Simulation summary

crystal; symmetry; case; functional; result
ZnY4N3; P63/mmc, hexagonal; neutral native nitrogen interstitial (N_i), supercell of 48 atoms; DFT (PBEsol); density of states within about 0.4 eV of the Fermi level 0.389 states/eV per atom
Sc2La2Sb2P; I4/mmm, tetragonal; -; r2SCAN-L; calculated band gap 0.0 eV
InMg2N; -; slab cut parallel to the (11-20) plane, approximately 8 Å thick, indexed in the unit cell of the ordered structure; HSE06 hybrid DFT; calculated band gap 0.0 eV
(11-20) Al2Pd4TiHf surface; P-6m2, hexagonal; film 6.3 angstroms in thickness; DFT (PBEsol); work function 4.5 eV